DFT results

1. amorphous HfO2 with 6.7 OH per nm², reaction HfI4 → HfI4* (between the inhibitors) at a full inhibitor layer of (dimethylamino)trimethylsilane (bound by SiMe3(NMe2) + H* → SiC3H9* + C2H7N; 2.5 per nm²), less one molecule per cell,, 1.19 nm² cell, gas at 10 Pa: transition-state theory on optB88-vdW//r²SCAN+rVV10 (remark: not checked against measurements; a higher saddle may lie on the way; a lower path may exist; from a constrained structure, not a true saddle; one patch of a glass that a learned potential made; the top may be a constrained point on the way into the layer; with estimated vibrations) log₁₀ of the net reaction rate per surface site (s⁻¹) at 150 °C, side reactions ignored 3.4, log₁₀ of the net reaction rate per surface site (s⁻¹) at 250 °C, side reactions ignored 3.1, log₁₀ of the net reaction rate per surface site (s⁻¹) at 350 °C, side reactions ignored 1.3
2. methylated amorphous SiO2 (a model of SiOCH), with 2.8 Si-CH3 and 1.4 OH per nm², carrying the product of O-H* + Mo(cht)(CO)3 → O-Mo(CO)3(cht·H)*, reaction Mo(CO)3(cht·H)* + H2 → MoH(CO)3* + cht·H2, 1.45 nm² slab cell, gas phase at 10 Pa: transition-state theory on r²SCAN+rVV10 (remark: not checked against measurements; one patch of a glass that a learned potential made; the precursor's own reaction is doubtful; the slab may have a lower form; with estimated vibrations) Arrhenius activation energy for desorption of the gaseous product at 250 °C 0.92 eV, lg(A/s⁻¹), desorption of the gaseous product, T = 250 °C 19.5, log10 of the desorption rate constant of the gaseous product in s⁻¹ at 250 °C 10.7
3. bare TiN(100), reaction [C3H4F3S]* + MoCl5 → Cl* + [C3H4F3S]MoCl4 at a full inhibitor layer of CF3C2H4SH (bound by CF3C2H4SH → C3H4SF3* + ½ H2; 5.6 per nm²), 1.78 nm² cell, gas at 10 Pa: transition-state theory on r²SCAN+rVV10 (remark: not checked against measurements; from a constrained structure, not a true saddle; the top may be a constrained point on the way into the layer; with estimated vibrations) Arrhenius activation energy of the reaction from the adsorbed state at 400 °C 3.26 eV, log10(A / s⁻¹) for the reaction from the adsorbed state at 400 °C 10.8, log10 of the first-order rate constant for reaction of the adsorbed species, in s⁻¹, at 400 °C -13.6, base-10 logarithm of the reactive sticking coefficient, 400 °C -28.9
4. clean Ru(0001) surface, bis(hexafluoroacetylacetonato)copper adsorbed on a full inhibitor layer of aniline (bound by aniline → C6H6N* + ½ H2; 1.9 per nm²), surface cell area 1.57 nm²: transition-state theory on optB88-vdW//r²SCAN+rVV10 (remark: not checked against measurements; with estimated vibrations) Arrhenius activation energy of molecular desorption at 250 °C 2.62 eV, decadic logarithm of the molecular desorption rate constant in s⁻¹ at 150 °C -9.9, decadic logarithm of the molecular desorption rate constant in s⁻¹ at 250 °C -3.9, decadic logarithm of the molecular desorption rate constant in s⁻¹ at 350 °C 0.2
5. clean Cu(111) surface, dicarbonyl(cyclopentadienyl)cobalt adsorbed on a full inhibitor layer of acetylacetone (enol) (bound by Hacac → C5H7O2* + ½ H2; 2.7 per nm²), less one molecule per cell,, surface cell area 1.48 nm²: rev-vdW-DF2//r²SCAN+rVV10 (remark: not checked against measurements; the inhibitors move aside, over an unknown barrier) energy of molecular adsorption, with negative values meaning bound -0.87 eV
6. clean W(110) surface, reaction [C4H9S]* + MoO2Cl2 → Cl* + [C4H9S]MoO2Cl at a full inhibitor layer of butanethiol (bound by BuSH → C4H9S* + ½ H2; 6.1 per nm²), less one molecule per cell,, 1.48 nm² slab cell, gas phase at 10 Pa: transition-state theory on optB88-vdW//r²SCAN+rVV10 (remark: not checked against measurements; from a constrained structure, not a true saddle; the adsorbed precursor is ionized, so this holds only at about one per cell; the reference layer relaxed to a lower form; the top may be a constrained point on the way into the layer; with estimated vibrations) log₁₀ of the net reaction rate per surface site (s⁻¹) at 250 °C, side reactions ignored -3.1, log₁₀ of the net reaction rate per surface site (s⁻¹) at 400 °C, side reactions ignored -1.2, log₁₀ of the net reaction rate per surface site (s⁻¹) at 550 °C, side reactions ignored 0.0